{"formula": "2×1-reconstructed (100) face of silicon with each row consisting of identically oriented OH–Si–Si–H dimers", "case": "band of the Mo-O stretch of O bonded to Mo and Si (mixed with the Si-O stretch of O bonded to Mo and Si; one mode per cell) at the reacting site after the step O-H* + MoO2Cl2 → O-MoO2Cl* + HCl, A_cell = 1.2 nm²", "xc": "DFT (PBEsol)", "remark": "the product may have lower forms", "mean length of the stretching bonds [Å]": 1.860}
{"formula": "clean Mo(110)", "case": "band of the C-O stretch of O bonded to C and two Mo (the 3rd highest in wavenumber of 3 such; one mode per cell) at the reacting site after the step Ru(dmbd)(CO)3 → Ru(dmbd)(CO)2* + CO* (dmbd = 2,3-dimethylbutadiene), A_cell = 1.1 nm²", "xc": "DFT (PBEsol)", "remark": "the product may have lower forms", "mean length of the stretching bonds [Å]": 1.348}
{"formula": "β-Si3N4(0001) with 6.0 NH2 and 6.0 NH per nm²", "case": "band of the N-H stretch of hydrogen-bonded NH2 bonded to Hf and Si (the lower in wavenumber of 2 such; one mode per cell) at the reacting site after the step N-HfCl3* + NH3 → N-HfCl2(NH2)* + HCl (earlier: HfCl4 binds at N-H and loses Cl as HCl), 1.5 nm² cell", "xc": "rev-vdW-DF2", "remark": "the product may have lower forms", "mean length of the stretching bonds [Å]": 1.045}
{"formula": "α-cristobalite SiO2(101) slab bearing 4.9 single silanols (≡Si-OH) per square nanometer of surface", "case": "band of the O-H stretch of weakly hydrogen-bonded OH bonded to Si (the lower in wavenumber of 2 such; one mode per cell) at the reacting site after the step O-MoOCl3* + H → O-MoOCl2* + HCl (earlier: MoOCl4 binds at O-H and loses Cl as HCl), A_cell = 1.6 nm²", "xc": "rev-vdW-DF2", "remark": "the product may have lower forms", "mean length of the stretching bonds [Å]": 0.980}
{"formula": "clean W(110)", "case": "band of the antisymmetric C-H stretch of CH3 bonded to C (the higher in wavenumber of 2 such; 2 modes per cell) at the reacting site after the step Ru(dmbd)(CO)3 → Ru(dmbd)(CO)2* + CO* (dmbd = 2,3-dimethylbutadiene), A_cell = 1.1 nm²", "xc": "DFT (PBEsol)", "remark": "the product may have lower forms", "mean length of the stretching bonds [Å]": 1.101}
{"formula": "OH-terminated amorphous InGaZnO4 (6.9 OH nm⁻²)", "case": "band of the antisymmetric C-H stretch of CH3 bonded to C (4 modes per cell) at the reacting site after the step O-AlMe(OiPr)* + H2O → O-Al(OH)(OiPr)* + CH4 (earlier: AlMe2(OiPr) monomer binds at O-H and loses Me as CH4), A_cell = 1.2 nm²", "xc": "r²SCAN+rVV10", "remark": "one small patch, and a learned potential made the glass; the product may have lower forms", "mean length of the stretching bonds [Å]": 1.094, "Cartesian force constant between the bond's two atoms (along the bond) [eV/Å²]": 29.7}
{"formula": "hydroxylated monoclinic HfO2(-111), with 2.3 terminal OH and 2.3 bridging OH per nm²", "case": "band of the Hf-O stretch of OH bonded to Hf (one mode per cell) at the reacting site after the step O-H* + O-Hf(OH)3* → (O)2Hf(OH)2* + H2O (earlier: HfCl4 binds at O-H and loses Cl as HCl, then H2O replaces the grafted group's Cl with OH, releasing HCl (three times)), 1.3 nm² cell", "xc": "r²SCAN+rVV10", "remark": "the product may have lower forms", "mean length of the stretching bonds [Å]": 1.934, "Cartesian force constant between the bond's two atoms (along the bond) [eV/Å²]": 24.7}
{"formula": "hydroxylated bixbyite-type Y2O3(111) (3.1 bridging OH nm⁻²)", "case": "band of the antisymmetric Mo-O stretch of O bonded to Mo and Y (2 modes per cell) at the reacting site after the step O-H* + MoO2Cl2 → O-MoO2Cl* + HCl, A_cell = 1.9 nm²", "xc": "r²SCAN+rVV10", "remark": "the product may have lower forms", "mean length of the stretching bonds [Å]": 1.732, "Cartesian force constant between the bond's two atoms (along the bond) [eV/Å²]": 40.8}
{"formula": "NH2/H-terminated AlN(10-10) (one NH2 on each surface Al, one H on each surface N)", "case": "band of the N-C stretch of CH3 bonded to N (mixed with the C-C stretch of CH3 bonded to C; the 3rd highest in wavenumber of 3 such; 2 modes per cell) at the reacting site after the step N-H* + Hf(NEtMe)4 → N-Hf(NEtMe)3* + HNEtMe, A_cell = 0.9 nm²", "xc": "rev-vdW-DF2", "remark": "the product may have lower forms", "mean length of the stretching bonds [Å]": 1.463}
{"formula": "clean Cu(111)", "case": "band of the symmetric Mo-O stretch of O bonded to Cu and Mo (one mode per cell) at the reacting site after the step MoO2Cl2 → MoO2Cl* + Cl*, A_cell = 0.9 nm²", "xc": "r²SCAN+rVV10", "remark": "the product may have lower forms", "mean length of the stretching bonds [Å]": 1.734, "Cartesian force constant between the bond's two atoms (along the bond) [eV/Å²]": 36.2}
{"formula": "bare Ru(0001)", "case": "band of the antisymmetric Ru-C stretch of CH2 bonded to three Ru (the lower in wavenumber of 2 such; one mode per cell) at the reacting site after the step Me* → CH2* + H* (earlier: Me is adsorbed alone), 1.0 nm² cell", "xc": "DFT (PBEsol)", "remark": "the product may have lower forms", "mean length of the stretching bonds [Å]": 2.111}
{"formula": "Ge(110) surface with all other sites capped by H", "case": "band of the symmetric Ge-B stretch of BH2 bonded to two Ge (one mode per cell) at the reacting site after the step B2H6(g) → BH3* + BH3(g) (at two bonded surface atoms (bare Ge and bare Ge)), A_cell = 1.4 nm²", "xc": "rev-vdW-DF2", "remark": "the product may have lower forms", "mean length of the stretching bonds [Å]": 2.301}